Computed values

| Compound | Symmetry | Case | Theory | Remark | Result |
|---|---|---|---|---|---|
| TiTa₂CN₂ | P-3m1, no. 164 | - | HSEsol | - | computed VBM–CBM gap 0.0 eV |
| CSi₃ | R-3m, no. 166 | - | MACE-MPA-0 (machine-learned potential) | without LO-TO splitting | highest-frequency Γ mode without LO–TO splitting 619 cm-1 |
| LiZnH₃ | R-3c, no. 167 | - | DFT (PBEsol) | doubtful: two programs disagree under PBEsol | static ε_r 25 |
| CuPtAgAl | F-43m, no. 216 | - | r2SCAN meta-GGA | - | lowest ω_opt(Γ) (< 0 if imaginary) 117.1 cm-1 |
| Sc2MoO6 | I-42m | - | DFT (PBEsol) | - | m_h* (harmonic average over directions) 1.890 m_0; Voigt–Reuss–Hill shear modulus 54.87 GPa; Hill Young's modulus E_H 147.4 GPa; C11 196.2 GPa; C12 150.9 GPa |
| Ti₄MoPd | P4/mmm, no. 123 | - | EAM (force field) | without LO-TO splitting | highest-frequency Γ mode without LO–TO splitting 262 cm-1 |
| PtCu₅ | P2/m, no. 10 | - | HSE06 hybrid DFT | - | V/N 13 Å³ per atom |
| Fr₂KAsH₂F₄ | I4/mmm, no. 139 | - | rev-vdW-DF2 | - | computed lowest direct bandgap 2.439 eV |
| Ru₂IrSi₃ | P4/mmm, no. 123 | - | r2SCAN meta-GGA | - | V/N 13 Å³ per atom |
| HfNbTi₂C₄ | Pmm2, no. 25 | - | r2SCAN meta-GGA | - | V/N 11 Å³ per atom |
| Mo₂Al₂C | P6₃/mmc, no. 194 | - | HSE06 hybrid DFT | doubtful: it includes the strain energy of another functional's geometry | E_form -0.2 eV per atom |
| TiZrSSe₃ | P3m1, no. 156 | lattice parameters set to TiPtSSe₃ values | HSE06 hybrid DFT | doubtful | computed VBM–CBM gap 0.2 eV |
| RuRh₃ | P-6m2, no. 187 | - | HSE06 hybrid DFT | - | electronic density of states near the Fermi level (within about 0.2 eV) 1.071 states/eV per atom; ⟨v_F⟩ 4.900 10⁵ m/s |
| Ag₂HfWO₆ | R-3, no. 148 | - | HSE06 hybrid DFT | - | lowest ω_opt(Γ) (< 0 if imaginary) 68.43 cm-1 |
| BaSrCa₂O₈ | C2/m, no. 12 | - | r2SCAN+D3(BJ) | - | direction-averaged optical dielectric constant 3.291; n_avg (long-wavelength limit, mean over directions) 1.814 |
| PtB₂ | Pmmn, no. 59 | - | rSCAN | - | electronic density of states near the Fermi level (within about 0.2 eV) 0.298 states/eV per atom |